{"compound": "GeSiN₂O", "space_group": "P2₁, #4", "method": "PBE", "mean electron effective mass [electron masses]": 0.43}